ThCr2Si2-type TbFe2Ge2, (100) facet, thickness t = 4.0 Å | HSE06 hybrid DFT (remark: doubtful: it includes the strain energy of another functional's geometry) | specific surface energy 0.88 J/m2
Ag3Cu2 (space group No. 123) | r2SCAN meta-GGA | unit-cell parameter a 2.868 Å | c lattice constant 18.18 Å | ρ 10.01 g/cm^3 | mean nearest-neighbor separation 2.656 Å | smallest interatomic separation 2.462 Å
calcium metagermanate (CaGeO3) (space group No. 148) | r2SCAN meta-GGA | unit-cell parameter a 5.159 Å | c lattice constant 15.18 Å | ρ 4.577 g/cm^3 | mean nearest-neighbor separation 1.967 Å | smallest interatomic separation 1.895 Å; vs experiment: CaGeO3 (perovskite, Pnma): density = 5.17 g/cm³
Pd5Te2 (space group No. 12) | HSE06 hybrid DFT | density of states within about 0.4 eV of the Fermi energy 0.404 states/eV per atom
Pb6S5Te (space group C2/m), (010) surface, 12.8 Å film | AM05 (remark: doubtful: it includes the strain energy of another functional's geometry) | specific surface energy 0.40 J/m2
Pt2Sn3 (space group No. 194), rhodium replacing tin (6-fold site), Rh doping level: 16.7% | v2-sregTM | density of states within about 0.4 eV of the Fermi energy 0.483 states/eV per atom
RhCo2 (space group No. 129), (100) facet, thickness t = 6.5 Å | AM05 | net magnetic moment μ 1.22 μB per atom
Ag2PbMnCl6 (space group No. 148) | PBEsol+DMFT | highest long-lived on-site d-electron moment in the paramagnetic (PM) phase 4.871 μ_B | max. instantaneous d moment 4.884 μ_B